DFT results

Q: What does rev-vdW-DF2 give for BuSH adsorbed on Ir(111), with a quarter layer of O in fcc hollows (2×2) (coverage 0.98 per nm², intact)?
A: The shortest bond from adsorbate S to surface Ir is 2.36 Å.